Computed values

[r2SCAN] Ni at the Σ5 (310)[001] symmetric tilt grain boundary in fcc Rh, substituting on the most open Rh site, one solute atom per 0.91 nm² (remark: this method missed its lab check): segregation energy from substitutional solution in bulk rhodium (negative when the solute is bound) = 0.09 eV